{"compound": "Cu2FeGaO4", "space_group": "P-3m1", "method": "r2SCAN+U", "rigidity modulus [GPa]": 58.9, "Young's modulus of elasticity [GPa]": 158, "Poisson's ratio σ": 0.34, "mass density [g/cm3]": 5.90, "B [GPa]": 157, "universal anisotropy": 2.4}
{"compound": "LuPtIn", "space_group": "P-62m, hexagonal", "method": "r2SCAN meta-GGA", "rigidity modulus [GPa]": 40.0, "Young's modulus of elasticity [GPa]": 108, "Poisson's ratio σ": 0.35, "mass density [g/cm3]": 12.9, "B [GPa]": 116, "universal anisotropy": 0.60}
{"compound": "URuS3", "space_group": "Pnma, orthorhombic", "method": "r2SCAN meta-GGA", "rigidity modulus [GPa]": 55.5, "Young's modulus of elasticity [GPa]": 143, "Poisson's ratio σ": 0.29, "mass density [g/cm3]": 7.89, "B [GPa]": 110, "universal anisotropy": 1.0}
{"compound": "CaPdAl6", "space_group": "P4/mmm, tetragonal", "method": "r2SCAN meta-GGA", "rigidity modulus [GPa]": 42.1, "Young's modulus of elasticity [GPa]": 108, "Poisson's ratio σ": 0.28, "mass density [g/cm3]": 3.32, "B [GPa]": 80.8, "universal anisotropy": 0.39}
{"compound": "Sc5CS4", "space_group": "I4/m, tetragonal", "method": "r2SCAN meta-GGA", "rigidity modulus [GPa]": 73.0, "Young's modulus of elasticity [GPa]": 178, "Poisson's ratio σ": 0.22, "mass density [g/cm3]": 3.60, "B [GPa]": 105, "universal anisotropy": 0.23}
{"compound": "LaGaSn", "space_group": "P3m1, trigonal", "method": "r2SCAN meta-GGA", "rigidity modulus [GPa]": 40.5, "Young's modulus of elasticity [GPa]": 99.7, "Poisson's ratio σ": 0.23, "mass density [g/cm3]": 6.68, "B [GPa]": 59.8, "universal anisotropy": 0.97}
{"compound": "ScFeCoSi2", "space_group": "I-4m2, tetragonal", "method": "r2SCAN meta-GGA", "rigidity modulus [GPa]": 98.4, "Young's modulus of elasticity [GPa]": 247, "Poisson's ratio σ": 0.26, "mass density [g/cm3]": 5.29, "B [GPa]": 170, "universal anisotropy": 0.07}
{"compound": "BaMgGa2Al", "space_group": "I-4m2, tetragonal", "method": "r2SCAN meta-GGA", "rigidity modulus [GPa]": 39.2, "Young's modulus of elasticity [GPa]": 93.1, "Poisson's ratio σ": 0.19, "mass density [g/cm3]": 4.56, "B [GPa]": 49.5, "universal anisotropy": 0.34}
{"compound": "Y3Mg3Rh2Ir", "space_group": "P-62m", "method": "r2SCAN meta-GGA", "rigidity modulus [GPa]": 36.6, "Young's modulus of elasticity [GPa]": 96.7, "Poisson's ratio σ": 0.32, "mass density [g/cm3]": 6.62, "B [GPa]": 89.6, "universal anisotropy": 0.30}
{"compound": "Cu2HgSnTe3S", "space_group": "Cm", "method": "r2SCAN+rVV10", "rigidity modulus [GPa]": 20.7, "Young's modulus of elasticity [GPa]": 55.4, "Poisson's ratio σ": 0.34, "mass density [g/cm3]": 6.53, "B [GPa]": 56.0, "universal anisotropy": 0.81}
{"compound": "Y4Fe3B6", "space_group": "C2/m, monoclinic", "method": "r2SCAN meta-GGA", "rigidity modulus [GPa]": 43.7, "Young's modulus of elasticity [GPa]": 115, "Poisson's ratio σ": 0.31, "mass density [g/cm3]": 5.40, "B [GPa]": 99.4, "universal anisotropy": 24}
{"compound": "Nb3VGa2C2", "space_group": "P3m1, trigonal", "method": "r2SCAN meta-GGA", "rigidity modulus [GPa]": 113, "Young's modulus of elasticity [GPa]": 281, "Poisson's ratio σ": 0.24, "mass density [g/cm3]": 7.41, "B [GPa]": 182, "universal anisotropy": 0.28}
{"compound": "LaY2Mg3Rh2Pt", "space_group": "Amm2, orthorhombic", "method": "r2SCAN meta-GGA", "rigidity modulus [GPa]": 30.3, "Young's modulus of elasticity [GPa]": 80.8, "Poisson's ratio σ": 0.34, "mass density [g/cm3]": 6.80, "B [GPa]": 81.8, "universal anisotropy": 0.44}
{"compound": "wurtzite-stannite Cu2ZnSiSe4", "method": "r2SCAN meta-GGA", "rigidity modulus [GPa]": 31.4, "Young's modulus of elasticity [GPa]": 81.9, "Poisson's ratio σ": 0.31, "mass density [g/cm3]": 5.27, "B [GPa]": 70.5, "universal anisotropy": 0.26, "experimental value": "density 5.25 g/cm³ (orthorhombic wurtz-stannite, calculated from X-ray cell)"}
{"compound": "SmAlGe", "space_group": "I4_1md, tetragonal", "method": "r2SCAN meta-GGA", "rigidity modulus [GPa]": 58.4, "Young's modulus of elasticity [GPa]": 143, "Poisson's ratio σ": 0.22, "mass density [g/cm3]": 6.41, "B [GPa]": 84.3, "universal anisotropy": 0.18}
{"compound": "Ba4SrCa4", "space_group": "I4/mmm", "method": "r2SCAN meta-GGA", "rigidity modulus [GPa]": 5.4, "Young's modulus of elasticity [GPa]": 13.9, "Poisson's ratio σ": 0.29, "mass density [g/cm3]": 2.67, "B [GPa]": 11.0, "universal anisotropy": 6.1}
{"compound": "MgGe(BO3)2", "space_group": "R-3, rhombohedral", "method": "r2SCAN meta-GGA", "rigidity modulus [GPa]": 107, "Young's modulus of elasticity [GPa]": 265, "Poisson's ratio σ": 0.24, "mass density [g/cm3]": 4.10, "B [GPa]": 160, "universal anisotropy": 0.88}
{"compound": "LaBS3", "space_group": "P21/m", "method": "r2SCAN meta-GGA", "rigidity modulus [GPa]": 16.4, "Young's modulus of elasticity [GPa]": 44.0, "Poisson's ratio σ": 0.34, "mass density [g/cm3]": 3.71, "B [GPa]": 41.8, "universal anisotropy": 5.6}
{"compound": "AgZnF5", "space_group": "P-1, triclinic", "method": "r2SCAN meta-GGA", "rigidity modulus [GPa]": 19.2, "Young's modulus of elasticity [GPa]": 45.9, "Poisson's ratio σ": 0.19, "mass density [g/cm3]": 4.69, "B [GPa]": 17.2, "universal anisotropy": 4.5}
{"compound": "TiCl3", "space_group": "P3_1, trigonal", "method": "r2SCAN+U+rVV10", "rigidity modulus [GPa]": 10.5, "Young's modulus of elasticity [GPa]": 26.4, "Poisson's ratio σ": 0.26, "mass density [g/cm3]": 2.64, "B [GPa]": 16.9, "universal anisotropy": 1.9, "experimental value": "TiCl3 (hexagonal): density 2.64 g/cm³ (298 K)"}
{"compound": "ZrRh2Cu", "space_group": "P4/mmm, tetragonal", "method": "r2SCAN meta-GGA", "rigidity modulus [GPa]": 86.4, "Young's modulus of elasticity [GPa]": 227, "Poisson's ratio σ": 0.31, "mass density [g/cm3]": 10.1, "B [GPa]": 200, "universal anisotropy": 0.38}
{"compound": "NiRhSi", "space_group": "P4/nmm, tetragonal", "method": "r2SCAN meta-GGA", "rigidity modulus [GPa]": 79.1, "Young's modulus of elasticity [GPa]": 214, "Poisson's ratio σ": 0.35, "mass density [g/cm3]": 8.71, "B [GPa]": 235, "universal anisotropy": 1.3}
{"compound": "filled skutterudite PrFe4Sb12", "method": "r2SCAN meta-GGA", "rigidity modulus [GPa]": 60.4, "Young's modulus of elasticity [GPa]": 143, "Poisson's ratio σ": 0.19, "mass density [g/cm3]": 7.84, "B [GPa]": 76.1, "universal anisotropy": 0.26}
{"compound": "WMo", "space_group": "Imma", "method": "r2SCAN meta-GGA", "rigidity modulus [GPa]": 144, "Young's modulus of elasticity [GPa]": 372, "Poisson's ratio σ": 0.29, "mass density [g/cm3]": 14.7, "B [GPa]": 297, "universal anisotropy": 0.10}
{"compound": "GaZr3N2", "space_group": "P63/mmc", "method": "r2SCAN meta-GGA", "rigidity modulus [GPa]": 114, "Young's modulus of elasticity [GPa]": 282, "Poisson's ratio σ": 0.24, "mass density [g/cm3]": 6.99, "B [GPa]": 181, "universal anisotropy": 0.06}
{"compound": "Cu-MOF-74 (C8H2Cu2O6)", "method": "r2SCAN+rVV10", "rigidity modulus [GPa]": 7.8, "Young's modulus of elasticity [GPa]": 20.7, "Poisson's ratio σ": 0.33, "mass density [g/cm3]": 1.34, "B [GPa]": 20.3, "universal anisotropy": 5.7}
{"compound": "Ba4Ir2Ga3", "space_group": "C2/m, monoclinic", "method": "r2SCAN meta-GGA", "rigidity modulus [GPa]": 17.2, "Young's modulus of elasticity [GPa]": 44.7, "Poisson's ratio σ": 0.30, "mass density [g/cm3]": 7.17, "B [GPa]": 35.6, "universal anisotropy": 1.2}
{"compound": "Er2Fe12P7", "space_group": "Pm, monoclinic", "method": "r2SCAN meta-GGA", "rigidity modulus [GPa]": 78.9, "Young's modulus of elasticity [GPa]": 195, "Poisson's ratio σ": 0.23, "mass density [g/cm3]": 7.63, "B [GPa]": 122, "universal anisotropy": 0.27}
{"compound": "YSc2SnC", "space_group": "P4/mmm, tetragonal", "method": "r2SCAN meta-GGA", "rigidity modulus [GPa]": 78.6, "Young's modulus of elasticity [GPa]": 186, "Poisson's ratio σ": 0.19, "mass density [g/cm3]": 5.10, "B [GPa]": 98.9, "universal anisotropy": 0.10}
{"compound": "Y3RuIn3Sn2", "space_group": "P-62m, hexagonal", "method": "r2SCAN meta-GGA", "rigidity modulus [GPa]": 45.4, "Young's modulus of elasticity [GPa]": 113, "Poisson's ratio σ": 0.25, "mass density [g/cm3]": 7.22, "B [GPa]": 75.3, "universal anisotropy": 0.19}
{"compound": "SrZr5N7", "space_group": "Cmcm, orthorhombic", "method": "r2SCAN meta-GGA", "rigidity modulus [GPa]": 114, "Young's modulus of elasticity [GPa]": 287, "Poisson's ratio σ": 0.26, "mass density [g/cm3]": 6.19, "B [GPa]": 193, "universal anisotropy": 0.21}
{"compound": "Mn4Co8GeSi3", "space_group": "R-3m, rhombohedral", "method": "r2SCAN meta-GGA", "rigidity modulus [GPa]": 123, "Young's modulus of elasticity [GPa]": 314, "Poisson's ratio σ": 0.27, "mass density [g/cm3]": 7.98, "B [GPa]": 231, "universal anisotropy": 0.58}